Computed values

DFT (r2SCAN) run on Nb4WSi5 [R-3m] finished: near-Fermi-level density of states (DOS, window half-width ≈ 0.2 eV) = 0.594 states/eV per atom